DFT results

Compound  Symmetry  System  Theory  Remark  Result
hexagonal Pd2Si3 (palladium silicide)  #194  +1.2% [0001] uniaxial strain  hybrid DFT (HSE06)  -  density of electronic states g(E) within roughly 0.2 eV on either side of the Fermi level 0.224 states/eV per atom
CuGaZn  P4/nmm  -  hybrid DFT (HSE06)  -  density of electronic states g(E) within roughly 0.2 eV on either side of the Fermi level 0.288 states/eV per atom
tetragonal Ta2CrIr intermetallic  #123  -  DFT (PBEsol)  -  density of electronic states g(E) within roughly 0.2 eV on either side of the Fermi level 0.688 states/eV per atom; average Fermi velocity 3.878 10⁵ m/s
monoclinic CoAg4Sn intermetallic  #12  -  WC  -  density of electronic states g(E) within roughly 0.2 eV on either side of the Fermi level 0.709 states/eV per atom; spin polarisation near the Fermi level -52.59 %; largest atomic spin magnetic moment 1.673 μB
orthorhombic MgRhZn intermetallic  #38  (100) biaxial strain, ε = +3%  DFT-LDA  -  density of electronic states g(E) within roughly 0.2 eV on either side of the Fermi level 0.265 states/eV per atom
trigonal Ta4Nb2C3 (tantalum niobium carbide)  #156  -  r2SCAN-L  -  density of electronic states g(E) within roughly 0.2 eV on either side of the Fermi level 0.259 states/eV per atom
hexagonal close-packed Ti  -  +1% [0001] uniaxial strain  DFT-LDA  -  density of electronic states g(E) within roughly 0.2 eV on either side of the Fermi level 1.140 states/eV per atom; average Fermi velocity 2.695 10⁵ m/s; strain energy 0.862 meV/atom; σ (uniaxial, tension positive) 1.427 GPa
trigonal WVS3Te  #156  -  DFT (PBEsol)  -  density of electronic states g(E) within roughly 0.2 eV on either side of the Fermi level 0.390 states/eV per atom; spin polarisation near the Fermi level -52.50 %; largest atomic spin magnetic moment 0.810 μB
tetragonal ZrNb2CN2  #107  -  DFT (r2SCAN)  -  density of electronic states g(E) within roughly 0.2 eV on either side of the Fermi level 0.304 states/eV per atom; directionally averaged bare plasma frequency 7.229 eV; ω_p (basal plane) 8.764 eV; Drude plasma energy ħω_p along the c axis 1.783 eV; direction-averaged ρλ 8.330 10⁻¹⁶ Ω m²; ρλ figure of merit for basal-plane transport 5.696 10⁻¹⁶ Ω m²
AgO  P42/mmc  -  DFT-LDA  -  density of electronic states g(E) within roughly 0.2 eV on either side of the Fermi level 0.443 states/eV per atom; average Fermi velocity 3.571 10⁵ m/s
hexagonal MgCuAl intermetallic  #189  -  HSEsol+SOC  -  density of electronic states g(E) within roughly 0.2 eV on either side of the Fermi level 0.288 states/eV per atom
tetragonal Au3ZnGa2 intermetallic  #123  -  r2SCAN+SOC  -  density of electronic states g(E) within roughly 0.2 eV on either side of the Fermi level 0.261 states/eV per atom
orthorhombic Nb  #70  -  DFT (PBEsol)  -  density of electronic states g(E) within roughly 0.2 eV on either side of the Fermi level 1.113 states/eV per atom; average Fermi velocity 5.499 10⁵ m/s; structural energy difference ΔE relative to the bcc phase 155.5 meV/atom
Nb7Cu  P4/mmm  on the lattice of Nb7Au  r2SCAN+SOC  doubtful: the average over energy may be far from the value at the Fermi level itself, and can even change the other way  density of electronic states g(E) within roughly 0.2 eV on either side of the Fermi level 1.012 states/eV per atom
B11 TiCu  -  (100) biaxial strain, ε = +2.4%  GAM  -  density of electronic states g(E) within roughly 0.2 eV on either side of the Fermi level 0.653 states/eV per atom; average Fermi velocity 3.632 10⁵ m/s; strain energy 7.288 meV/atom; half-trace of the in-plane stress tensor (compression negative) 3.371 GPa
tetragonal BaRh2B2 (barium rhodium boride)  #139  -  DFT (r2SCAN)  -  density of electronic states g(E) within roughly 0.2 eV on either side of the Fermi level 0.235 states/eV per atom; directionally averaged bare plasma frequency 3.083 eV; ω_p (basal plane) 3.390 eV; Drude plasma energy ħω_p along the c axis 2.353 eV; direction-averaged ρλ 29.27 10⁻¹⁶ Ω m²; ρλ figure of merit for basal-plane transport 24.77 10⁻¹⁶ Ω m²